Simulation summary

Calculations on monoclinic TiMnCa2O6 (P2_1/c, #14) with r2SCAN+U and HSE06 yield a static permittivity of 45.
Calculations on SrAl2O(BO3)2 (R32) with r²SCAN yield a static permittivity of 5.
Calculations on monoclinic MoLiP2O7 (P2_1, #4) with r2SCAN+U and HSE06 yield a static permittivity of 6.
Calculations on YGaO3 (P63/mmc) with r²SCAN yield a static permittivity of 19.
Calculations on Ba2YAg5S6 (C2/m) with r²SCAN yield a static permittivity of 14.
Calculations on CrGeNbO6 (P42nm) with r2SCAN+U and HSE06 yield a static permittivity of 21.
With r2SCAN and r2SCAN+rVV10, we obtain for orthorhombic Zn5Te4S (Imm2, #44) a static permittivity of 10.
With r²SCAN, we obtain for BN (F-43m) a static permittivity of 7. Experiment gives BN (F-43m) a static permittivity of 7.1 (zincblende).
Calculations on Ni3B2O6 kotoite with r2SCAN+U and HSE06 yield a static permittivity of 7.
Calculations on ZnSnAsP (Cc) with r²SCAN yield a static permittivity of 14.
With r2SCAN+U and HSE06, we obtain for crednerite MnCuO2 a static permittivity of 10.
With r2SCAN and r2SCAN+rVV10, we obtain for orthorhombic Ga2Te2S (Imm2, #44) a static permittivity of 11.
With r2SCAN and HSE06, we obtain for alpha-Cu2P2O7 (C2/c) a static permittivity of 7.
With r²SCAN, we obtain for tetragonal Ag5PO4Se (P4/nmm, #129) a static permittivity of 14.
Calculations on monoclinic CrZn2F6 (P2_1/c, #14) with r2SCAN+U and HSE06 yield a static permittivity of 6.
With r2SCAN and r2SCAN+rVV10, we obtain for triclinic Fe(C4H4N8)(SCN)2·2H2O (P-1, #2) a static permittivity of 6.